r2SCAN + transition-state theory predicts that hydrogen interstitial (H_i) in a-In-Ga-Zn-O with In:Ga:Zn = 1:3:6 (structure 7, 154 atoms per cell) (remark: a learned potential made the glass; the activation energy is too high, to judge by measurements) has a log10 of the defect diffusivity in cm²/s, charge +1, 100 °C of -15.5, a log10 of the defect diffusivity in cm²/s, charge +1, 200 °C of -12.5, a log10 of the defect diffusivity in cm²/s, charge +1, 300 °C of -10.5 and a log10 of the defect diffusivity in cm²/s, charge +1, 400 °C of -9.2. a mean-field microkinetic model on r2SCAN+rVV10//rev-vdW-DF2 (worse than guessing on published processes) predicts that thermal Co ALD on Co(0001) using Co(Me-amd)2 followed by N$_{2}$O (doses: 10 Pa for 2 s then 100 Pa for 10 s, with 5 s purges, Me-amd: N,N'-dimethylacetamidinate) (remark: this model missed its lab check; the model has no sink for the precursor's carbon, so any that stays limits growth; the precursor may be bound too weakly, as this method favours another spin; saturation is unsure, as dense layers rebuild the surface) has a minimum temperature of the ALD window, scanned from 50 to 400 °C of 350 °C. PBEsol ΔSCF on r2SCAN+rVV10 geometries predicts that a Hf atom (in C7H12HfNO; bonded to O, N and 5 C, and to 3 O of the surface) of the adsorbed product of the step O-Hf(C5H5)(NMe2)2* + H2O → O-Hf(C5H5)(NMe2)(OH)* + HNMe2 (earlier: HfCp(NMe2)3 binds at O-H and loses NMe2 as HNMe2) on monoclinic ZrO$_{2}$(001) hydroxylated to 7.5 bridged OH groups/nm² (adsorption density 0.93 nm⁻²) (remark: not checked against measurements; the product may have lower forms; less sure for a transition metal in a compound) has a Hf 4f7/2 binding energy shift with respect to Hf coordinated by 3 N and 5 C in gas-phase CpHf(NMe2)3 of 0.95 eV. optB88-vdW//rev-vdW-DF2 predicts that HCOOH* → COOH* + H* on Ir(111) precovered with 3.9 CO/nm² (supercell area of 1.03 nm²) (remark: not checked against measurements) has an energy change of the surface reaction, each species adsorbed on its own of -0.39 eV. r2SCAN on HSE06 geometries gives the (C$_{\mathrm{O}}$ + La$_{\mathrm{Hf}}$) complex in monoclinic hafnium oxide (space group P2$_{1}$/c, #14) (charge -2, spin 1/2, on the O site with 4 Hf at a mean 2.20 Å, about C1 symmetry, nucleus: C with 3 Hf at 2.15 to 2.20 Å and 1 La at 2.37 Å, part of the defect and with the most spin) (remark: in a test radical the isotropic part was over 25% off the all-electron value) an isotropic HFCC for ¹³C of 87.6 MHz and a ¹³C anisotropic hyperfine parameter b (A∥ = a + 2b) of 61.0 MHz. HSE06 hybrid DFT predicts that the (V$_{\mathrm{Si}}$ + O$_{\mathrm{i}}$) complex in 4H-silicon carbide (space group P6$_{3}$mc, #186) (at the h site of Si, total magnetic moment 0 μ_B for q = 0 and 1 μ_B for q = -1) (remark: the same atoms are lower as another defect; the spin is unsure; may be a broken-symmetry spin state) has a generalized coordinate change ΔQ, charge states 0/-1 of 1.59 amu^½ Å and a maximum ionic displacement between the 0 and -1 charge states of 0.33 Å. TASK on r2SCAN geometries predicts that the F-43m CdTe host with copper incorporated at 6.25% of the cadmium lattice positions (9.0×10²⁰ cm⁻³) (periodically repeated neutral impurity, at the pure host's r2SCAN+rVV10 lattice constants, SOC not included) (remark: not checked against measurements) has a doping-induced shift of the lowest level of the split valence band edge (minority spin) of -0.471 eV, a minority-spin spectral weight of the lowest level of the split valence band edge of 16 %, a shift due to doping of the second-lowest minority-spin level arising from the splitting of the valence band maximum (VBM) of 0.248 eV and a spectral weight of the second-lowest VBM-derived level (minority spin) of 80 %. r2SCAN meta-GGA predicts that P on the Ni site at the CSL interface between Si-terminated NiSi$_{2}$(111) and Si-terminated 3C-SiC(111) (most favorable segregation site, 1 solute per 1.13 nm², supercell with 9:13 surface cells, rotation angle 13.9°, in-plane strains in SiC of 2.9% and 2.9%) (remark: an idealized interface, with no sites tried inside the SiC) has a distance from the P solute to the nearest Si atom of 2.19 Å, a q$_{Bader}$ of the P solute of -1.66 e and a Voronoi volume of the P solute of 14.7 Å³. r2SCAN meta-GGA predicts that vacancy-mediated Ir diffusion in niobium nitride (space group P-6m2, #187) (occupying the Nb lattice site, associated with a missing Nb atom) has a QTAIM charge of Ir in the ground-state configuration of 0.33 e, an Ir magnetic moment in the lowest-energy configuration of 0 μB, a relaxation volume in the lowest-energy state of -3.0 Å³ and a d$_{min}$(Ir-N) in the lowest-energy configuration of 1.95 Å. transition-state theory on HSE06-D3(BJ)//r2SCAN+rVV10 gives the etch step (*O)2SiCl2 + HCl(g) + H2O(g) → (*O)SiCl3 + *OH + H2O(g) (HCl breaking the Si-O back bond, with H2O as the proton's relay) on α-quartz SiO2(0001) with 9.7 geminal silanols per nm² (1.44 nm² cell) (remark: r2SCAN+rVV10 missed its lab check on barriers; a lower path may exist; a proton is already shared or passed in the adsorbed state) a log base 10 of the per-second reaction rate constant of the adsorbed species at 25 °C of -25.9, a log base 10 of the per-second reaction rate constant of the adsorbed species at 250 °C of -10.0 and a log base 10 of the per-second reaction rate constant of the adsorbed species at 600 °C of -1.5. rev-vdW-DF2 predicts that PtO(MeCp) adsorbed on Pt(111) (remark: an adsorbate's ring lies on the surface, and has nearly left its metal) has a d$_{min}$(Pt_ads-Pt_surf) of 2.56 Å, a nearest-neighbour C_ads–Pt_surf distance of 2.09 Å, a nearest-neighbour O_ads–Pt_surf distance of 2.00 Å, a max. C-C bond length (adsorbate) of 1.50 Å, an intramolecular Pt–C bond length of the adsorbed species of 2.08 Å and an intramolecular Pt–O bond length of the adsorbed species of 1.93 Å. transition-state theory on PBEsol with r2SCAN+rVV10's prefactor predicts that an isolated Cu adatom on clean anatase TiO$_{2}$(101) (remark: the same calculation in r2SCAN+rVV10 missed its lab check on barriers) has a site-to-site jump frequency per path along the easiest direction at 25 °C of 3e-07 s⁻¹, a site-to-site jump frequency per path along the easiest direction at 100 °C of 0.0018 s⁻¹, a site-to-site jump frequency per path along the easiest direction at 250 °C of 39 s⁻¹ and a site-to-site jump frequency per path along the easiest direction at 400 °C of 9700 s⁻¹. HSE06-D3//r2SCAN+rVV10 predicts that aniline adsorbed on fluorinated α-Al2O3(1-102), with 8.2 terminal F and 8.2 bridging F per nm² (associative (non-dissociative) adsorption at 0.82 nm⁻²) (remark: not checked against measurements; the surface is metastable, as it has a lower form; a bond of the surface opens) has a binding energy to the surface (negative if bound) of -2.46 eV. r2SCAN ΔSCF predicts that an O atom (bonded to 3 Al at 1.75 to 1.94 Å; 2.4 Å from the defect's centre; 3.0 Å into the amorphous Al2O3 from the electrode's outer plane) at an O vacancy (1.2 Å outside the electrode's outer plane) in a stack of Mo(110)–amorphous Al$_{2}$O$_{3}$–Mo(110) junction with O added at an areal density of 6.2 nm⁻² (remark: atoms' shifts narrowly missed their lab check; one small model of the interface; the stack has a lower, rebuilt form; the shift's zero is unsure by a few tenths of an eV) has an O 1s binding energy minus its average over sites 3 to 5.5 Å from the metal in amorphous Al$_{2}$O$_{3}$ without the defect of -0.66 eV. r2SCAN meta-GGA gives the point defect Pt$_{\mathrm{Sn}}$ in rutile tin dioxide (space group P4$_{2}$/mnm, #136) (global-minimum configuration found for each charge state) (remark: the supercell may bias an open shell's anisotropy; not checked against measurements) a strain derivative of the defect formation energy, dE_f/dε, for biaxial tension in the (001) plane, q = +1, E$_{F}$ at the VBM of 101 meV/% and a strain derivative of the defect formation energy under uniaxial tension along [100], charge state +1, Fermi level at the VBM of 20 meV/%. r2SCAN on r2SCAN+rVV10 geometries gives the reaction S-S + H2O → S-OH + H-S of one molecule with one S-S bond in amorphous GeS2 (at one 2.06 Å bond picked for a low transition state, with the attacked S bonded to 1 S and 1 Ge, and the leaving S to 1 S and 1 Ge at an angle of 100° to the bond) (remark: the same calculation in r2SCAN+rVV10 missed its lab check on reaction energies; a learned potential made the glass) an energy of the product minus that of the free molecule plus the empty glass of 1.06 eV. rev-vdW-DF2 predicts that the band of the Hf-O stretch of O bonded to Hf and two W (mixed with the W-O stretch of O bonded to Hf and two W; one mode per cell) at the reacting site after the step HfCl4 → HfCl3* + Cl* on W(110) with 0.5 ML O in threefold hollows, (2×1) (1.1 nm² surface cell) (remark: the product may have lower forms) has an average length of the stretching bonds of 1.984 Å. G0W0@ωB97X-D3(BJ)//ωB97X-D3(BJ) gives gaseous WH2Cl2 (name: dichlorodihydridotungsten) (remark: not checked against measurements) an E$_{B}$ of occupied level 7 (numbered from the HOMO, degenerate levels grouped) of 12.7 eV, an E$_{B}$ of occupied level 8 (numbered from the HOMO, degenerate levels grouped) of 12.7 eV, an E$_{B}$ of occupied level 9 (numbered from the HOMO, degenerate levels grouped) of 13.0 eV, an E$_{B}$ of occupied level 10 (numbered from the HOMO, degenerate levels grouped) of 13.0 eV, an E$_{B}$ of occupied level 11 (numbered from the HOMO, degenerate levels grouped) of 13.3 eV and an E$_{B}$ of occupied level 12 (numbered from the HOMO, degenerate levels grouped) of 13.8 eV. rev-vdW-DF2//r2SCAN+rVV10 gives the reaction HCl(g) → Cl(surface) + 1/2 H2(g) on initially bare ZrN(100), after adsorbing 1.2 Cl per nm² (0.84 nm² cell) (remark: not checked against measurements) an average reaction energy from zero to this coverage of -2.29 eV. rev-vdW-DF2 on r2SCAN+rVV10 geometries predicts that a single Ca atom on free-standing graphene with a divacancy co-doped by N and O alternating over its 4 rim sites (remark: not checked against measurements; leaving the opening costs more) has a penetration barrier through the sheet from the landing site of 1.37 eV. r2SCAN+rVV10 gives a gain peak (mostly the O-H stretch of OH bonded to Ga and In) in the infrared difference spectrum (after less before, reacting groups only, field normal to the surface, 20 cm-1 line width) of the step O-H* + O-AlCl2* → (O)2AlCl* + HCl (earlier: AlCl3 monomer binds at O-H and loses Cl as HCl) on InGaZnO$_{4}$ (amorphous, surface OH: 6.9 nm⁻²) (1.2 nm² surface cell) (remark: such values missed their lab check in r2SCAN+rVV10; one small patch, and a learned potential made the glass; other bonds also changed, which the equation doesn't show; the product may have lower forms) a ν̃_harm of 3802 1/cm. optB88-vdW//rev-vdW-DF2 gives the reaction AlI3* → AlI2* + I* on Al-terminated γ-TiAl(110) precovered with 17.5 F per nm² (1.37 nm² cell) (remark: the same calculation in rev-vdW-DF2 missed its lab check on clean surfaces' barriers; the layer has a lower arrangement that the search missed; the surface itself rearranges; the layer rearranges into a lower form than its reference; the search may have missed a lower arrangement of the layer; may include a further rebuilding of the surface; the path may rise further; any barrier to entering the layer is left out; only an estimate, as no saddle converged) a saddle-point energy with respect to the gaseous reactant of -0.96 eV. ωB97X-D3(BJ) gives the transition state for conversion of RuCl2(CO)3 and HI into RuClI(CO)3 and HCl by homogeneous vapor-phase protonolysis (singlet PES) a H···Cl separation in the nascent bond of 1.98 Å and a Mayer bond order (MBO) of the H–Cl bond being formed of 0.16. HSE06 hybrid DFT gives As on Ga's site in β-Ga2O3 (space group C2/m) (on the Ga site with 6 O neighbours at a mean 2.00 Å, net spin 1 μB at charge +1 and 0 μB at charge 0, in a metastable form at charge +1) (remark: one charge is never the lowest (negative U); the host also self-traps holes; such energies were too low in their lab check) an E$_{em}$ for hole capture at q = 0 (vertical, if radiative) of 1.39 eV and a vertical photoionisation energy for hole release from charge state +1 of 3.89 eV. r2SCAN meta-GGA gives an O atom (bonded to 2 Ga and 2 Zn; 2.98 Å from the defect) at an O vacancy holding one H (charge +1; as H on metal; the missing O was bonded to 2 Ga and 1 Zn; nearest metals Ga at 1.8 Å, Zn at 2.0 Å, Ga at 3.1 Å, Ga at 3.5 Å and Zn at 3.6 Å) in amorphous oxide of Ga and Zn in the atomic ratio 1:1 (remark: such values missed their lab check; a learned potential made the glass) a ¹⁷O quadrupolar coupling constant C_Q of 2.04 MHz and an electric-field-gradient (EFG) asymmetry η of 0.16. HSE06 hybrid DFT predicts that V_P near the interface of pseudomorphic In$_{0.5}$Ga$_{0.5}$As on InP(001) (5.2 Å deep in InP, measured from interface 1, 4-fold coordinated by In) (remark: one site in one model; a metastable level; this method missed its lab check) has an E$_{t}$ − E$_{v}$ (0/-1), In$_{0.5}$Ga$_{0.5}$As of 0.49 eV, a conduction band minimum of In$_{0.5}$Ga$_{0.5}$As minus the (0/-1) charge transition level of 0.02 eV, an E$_{t}$ − E$_{v}$ (0/-1), InP of 0.96 eV and a conduction band minimum of InP minus the (0/-1) charge transition level of 0.36 eV. LC-ωPBE-D3(BJ)/SMD//B3LYP-D4 gives neutral hydrolysis of the Ti–N bond of TiF$_{3}$-NHTi(OH)$_{3}$ (a model cluster for the oxidized titanium nitride surface) in water (extra explicit H2O: 3, medium: pure water, reaction: hydrolysis) (remark: this method missed its lab check; the metal has fewer neighbors than in many solids, so may react far more easily than its film; the metal may hold too few waters; ωB97M-V's barriers on metals are below measured ones; forms with a further bridge, which can be much lower, were left out) a Gibbs free energy barrier at 25 °C (largest rise from the reactants or any preceding minimum) of 32.9 kJ/mol and a lg(k/s⁻¹) per bond from Eyring theory in pure H2O at 25 °C of 7.0. r2SCAN+rVV10 predicts that a short-circuited VN(111)/ZnO(0001)/VN(111) capacitor with a wurtzite film and V-terminated electrodes (monodomain film 8 cation layers thick, rock-salt-type VN strained into registry with it) (remark: not checked against measurements; an electrode reconstructed; an interface reacted; carriers spilled into the film in r2SCAN+rVV10, so barriers and fields reflect a pinned band edge, not the interface) has a film-center-to-bulk ratio of out-of-plane polarization of 104 %. r2SCAN on HSE06 geometries gives the (Mg$_{\mathrm{C}}$ + O$_{\mathrm{C}}$) complex in cubic diamond (carbon) (charge +2, spin 1, about C3v symmetry, nucleus: O with 3 C at 1.58 Å and 1 Mg at 1.77 Å, part of the defect, 3.03 Å from the atom with the most spin) (remark: in a test radical the isotropic part was over 25% off the all-electron value) a ¹⁷O A$_{iso}$ of 9.77 MHz and an anisotropic ¹⁷O hyperfine coupling constant b (A∥ = a + 2b) of 0.17 MHz. r2SCAN on HSE06 geometries predicts that C on N's site next to Hf on Al's site in wurtzite AlN (space group P63mc) (charge +1, spin 1/2, about C3v symmetry, nucleus: Al with 4 N at 1.88 to 1.95 Å, 7.05 Å from the atom with the most spin) (remark: the isotropic part lacks core polarization) has an isotropic component of the aluminum-27 hyperfine interaction of 0.57 MHz and a ²⁷Al anisotropic hyperfine constant b (A∥ = a + 2b) of 0.34 MHz. r2SCAN meta-GGA gives a Zn atom (bonded to 4 O; 3.31 Å from the defect) at interstitial H (charge -1; as a hydroxyl; nearest metals Ga at 2.4 Å, Zn at 2.6 Å, Zn at 2.7 Å, Zn at 3.1 Å and Ga at 3.2 Å) in amorphous oxide of Ga and Zn in the atomic ratio 2:1 (remark: not checked against measurements; a learned potential made the glass; metals trap two of the electrons; without the cell's charged background, about 0.2 eV higher per unit of positive charge; with the core hole its sign may differ) a ΔE$_{B}$(Zn 1s, initial state) with respect to the pristine-film Zn average of -0.12 eV and an initial-state ΔBE(Zn 1s) vs. the same atom without the defect of 0.03 eV. HSE06 hybrid DFT gives interstitial N in wurtzite ZnO (space group P63mc) (charge 0, spin 1/2, about Cs symmetry, nucleus: N with 1 O at 1.36 Å and 2 Zn at 1.93 to 1.94 Å, part of the defect and with the most spin) a ¹⁴N A-tensor eigenvalue of smallest magnitude of -5.41 MHz, an intermediate-magnitude principal value of the ¹⁴N hyperfine tensor of -7.98 MHz, a largest-magnitude principal component of the nitrogen-14 hyperfine interaction of 108 MHz and a core-polarization correction to the ¹⁴N Fermi-contact hyperfine coupling of -38.4 MHz.